Computed values

Crystal  Space group  Case  Functional  Remark  Result
SrW6S8  R-3  -  DFT (PBEsol)  -  density of states within about 0.4 eV of the Fermi energy 0.520 states/eV per atom
PdMg2H4  I4/mmm  -  HSE06 hybrid DFT  -  density of states within about 0.4 eV of the Fermi energy 0.078 states/eV per atom
RuLa2Ca2  P2/m  point defect Ir_{Ru}, 1 of 6 replaced  DFT (PBEsol)  -  density of states within about 0.4 eV of the Fermi energy 0.967 states/eV per atom
AuMg7  Fm-3m  point defect Mn_{Mg} (next to 12 Mg), 1 of 56 replaced  DFT (PBEsol)  doubtful  density of states within about 0.4 eV of the Fermi energy 0.483 states/eV per atom; total spin moment ms of the cell 1.825 μB
Al2Mg6Sr  P4/mmm  point defect N_{i} (q = 0), 72-site supercell  DFT (PBEsol)  -  density of states within about 0.4 eV of the Fermi energy 0.455 states/eV per atom
Rh4Co  I4/mmm  -  DFT (PBEsol)  -  density of states within about 0.4 eV of the Fermi energy 1.382 states/eV per atom; spin polarization near the Fermi level -3.81 %; largest on-site spin moment 1.542 μB
Ga2YSb  P4/mmm  point defect Ge_{Sb}, 1 of 8 replaced  r²SCAN+SOC  -  density of states within about 0.4 eV of the Fermi energy 0.364 states/eV per atom
InCu4Ca  F-43m  -  HSE12s  -  density of states within about 0.4 eV of the Fermi energy 0.298 states/eV per atom
Mo7Ta  P4/mmm  point defect C_{i} (q = 0), 32-site supercell  HSE06 hybrid DFT  -  density of states within about 0.4 eV of the Fermi energy 0.433 states/eV per atom
SnIn2YSe4  P2/m  point defect Sb_{Sn}, 1 of 4 replaced  DFT (PBEsol)  -  density of states within about 0.4 eV of the Fermi energy 0.296 states/eV per atom
Al3Ti10Sb3  P-62m  point defect As_{Sb}, 1 of 6 replaced  HSE06 hybrid DFT  -  density of states within about 0.4 eV of the Fermi energy 0.484 states/eV per atom
TaZrHfTe4Se2  Cm  -  r²SCAN+rVV10  -  density of states within about 0.4 eV of the Fermi energy 0.381 states/eV per atom; energy of mixing ΔE_mix (reference states: HfZrTaTe6 and HfZrTaSe6, both in space group Cm) 0.831 meV atom⁻¹
TiNi2Te3  P21/m  Zr substituting for Ti, 1 in 4  HSE06 hybrid DFT  -  density of states within about 0.4 eV of the Fermi energy 0.521 states/eV per atom
Cr4MoSc  F-43m  point defect Co_{Cr}, dopant: Co, 25%  HSE06 hybrid DFT  -  density of states within about 0.4 eV of the Fermi energy 0.798 states/eV per atom
Fe2LaAsN  Cmcm  -  r2SCAN meta-GGA  doubtful: a missing or small moment may come from starting with too little spin, or none  density of states within about 0.4 eV of the Fermi energy 0.692 states/eV per atom
ordered Sn0.125Ge0.75Si0.125  Cm  point defect V_{Ge} (q = 0) (site 1 of 12), 32-site supercell  optB88-vdW  -  density of states within about 0.4 eV of the Fermi energy 0.168 states/eV per atom
Al4CoRu3  P4/mmm  point defect Ni_{Co}, 1 of 4 replaced  optB86b-vdW  -  density of states within about 0.4 eV of the Fermi energy 0.679 states/eV per atom
AgCu6In  P-6m2  Pd substituting for Cu (site 1 of 2), 1 in 18  HSE12  -  density of states within about 0.4 eV of the Fermi energy 0.200 states/eV per atom
Hf4C3S  R-3m  -  optPBE-vdW  -  density of states within about 0.4 eV of the Fermi energy 0.316 states/eV per atom
Ga2Pt9Fe  P4/mmm  point defect V_{Pt} (q = 0) (site 3 of 4), 48-site supercell  DFT (PBEsol)  not the ground state  density of states within about 0.4 eV of the Fermi energy 0.710 states/eV per atom; spin polarization near the Fermi level -1.82 %; total spin moment ms of the cell 17.85 μB; largest on-site spin moment 3.337 μB
V3S5  P1  -  BEEF-vdW  -  density of states within about 0.4 eV of the Fermi energy 0.561 states/eV per atom; spin polarization near the Fermi level 26.07 %; largest on-site spin moment 1.854 μB
Ni6Sb  P4/mmm  point defect Ni_{Sb} (q = 0), 28-site supercell  DFT-LDA  -  density of states within about 0.4 eV of the Fermi energy 1.565 states/eV per atom; spin polarization near the Fermi level -33.33 %; total spin moment ms of the cell 8.987 μB; largest on-site spin moment 0.590 μB
GaTi3Zr3Sb2  P-62m  -  WC  -  density of states within about 0.4 eV of the Fermi energy 0.627 states/eV per atom
Ni2PdIrSi2  P4mm  point defect Bi_{Si} (next to 1 Ir, 4 Ni and 4 Pd), 1 of 8 replaced  vdW-DF-cx  -  density of states within about 0.4 eV of the Fermi energy 0.372 states/eV per atom